Calculated properties

With HSE06 hybrid DFT, we obtain for O vacancy near the amorphous Al₂O₃/amorphous InGa₃Zn₂O₈ interface (distance to interface 1 = 3.0 Å, in a-Al₂O₃, Al coordination number 3, EF − E_VBM(a-InGa₃Zn₂O₈) = 0, μ from the O₂ molecule) (remark: one site in one model; not checked against measurements) a defect formation energy E_f for q = +1 of 3.06 eV and a defect formation energy E_f for q = 0 of 5.75 eV.
With optB88-vdW//rev-vdW-DF2, we obtain for BHI on the (110) surface of molybdenum (remark: the same calculation in rev-vdW-DF2 missed its lab check; some starts fell apart, so it may be short-lived) a formation energy relative to BH₃(g), HI(g) and H₂(g) of -3.14 eV.
Calculations on MoHCp2 adsorbed on Mo/Si-terminated tetragonal MoSi2(110) with optB88-vdW//rev-vdW-DF2 (remark: the same calculation in rev-vdW-DF2 missed its lab check) yield an energy of formation from Mo(s), CH₄(g) and H₂(g) of 9.49 eV.
With rev-vdW-DF2, we obtain for cyclo[CCCH2CH2CCCH2CH] adsorbed on Ir(111) (remark: this method missed its lab check) a ΔEf [CH₄(g)/H₂(g) reference] of 6.97 eV.
Calculations on SiH3SiH adsorbed on Co/Si-terminated CoSi2(110) with rev-vdW-DF2 (remark: this method missed its lab check; some starts fell apart, so it may be short-lived) yield a ΔEf [SiH₄(g)/H₂(g) reference] of -1.65 eV.
With rev-vdW-DF2, we obtain for cyclo[CH2CH2CHCHCH] adsorbed on Mo/N-terminated β-Mo2N(001) (remark: this method missed its lab check) a ΔEf [CH₄(g)/H₂(g) reference] of 3.15 eV.
With HSE06 (relaxed in HSE06), we obtain for oxygen interstitial (O_i) in a-In-Ga-Zn-O with In:Ga:Zn = 3:2:1 (site with a peroxide configuration at q = 0, O–Ga and O–In bonds of 1.86 and 2.18 Å on one O and 2.16 and 2.17 Å on the other, respectively, EF at the CBM, referenced to ½O₂) (remark: a learned potential made the glass; not checked against measurements, and a related check on crystals missed; one site in one model; includes a lasting rearrangement of the glass) an E^f (q = -1) of 0.38 eV.
Calculations on acac adsorbed on Ru(10-15) (acac: acetylacetonate) with optB88-vdW//rev-vdW-DF2 (remark: the same calculation in rev-vdW-DF2 missed its lab check) yield a formation energy relative to CH₄(g), H₂O(g) and H₂(g) of 2.78 eV.
Calculations on an O vacancy near the interface of Al2O3 on GaN(0001) (3.2 Å into the amorphous Al2O3 from interface 2, the N face, (000-1), of GaN against Al2O3, at a site bonded to 3 Al, Fermi level at the VBM of GaN, against O2 molecules) with HSE06 hybrid DFT (remark: one site in one model; not checked against measurements) yield a defect formation energy E_f for q = +1 of 3.32 eV and a defect formation energy E_f for q = 0 of 6.45 eV.
With r2SCAN meta-GGA, we obtain for F_O in low-density a-InGaZnO₄ (5.24 g/cm³) (O site originally coordinated by two Zn (2.02, 2.04 Å) and two In (2.22, 2.23 Å), Fermi level at the CBM, relative to ½F₂ and ½O₂) (remark: a learned potential made the glass; not checked against measurements; one site in one model; in a larger cell the conduction band may take its electrons) an E^f (q = -1) of 0.28 eV.
Calculations on EtCp adsorbed on Al/Co-terminated CoAl(110) with rev-vdW-DF2 (remark: this method missed its lab check) yield a ΔEf [CH₄(g)/H₂(g) reference] of 5.60 eV.
With HSE06 (relaxed in HSE06), we obtain for interstitial O in amorphous In-Zn oxide (In:Zn = 5:1) (at a site where it rests at charge 0 as a peroxide ion, with O bonded to In at 2.16 Å, In at 2.24 Å, and O bonded to In at 2.16 Å, In at 2.28 Å, Fermi level at the conduction band minimum, against ½O2) (remark: a learned potential made the glass; not checked against measurements, and a related check on crystals missed; one site in one model; includes a lasting rearrangement of the glass) an E^f (q = -1) of 0.62 eV and an E^f (q = -2) of -0.17 eV.